Computed values

TaRuO4 (space group P2_1/c) by DFT-PBE -> avg. NN distance at the Ru site (6 neighbors) 2.059 Å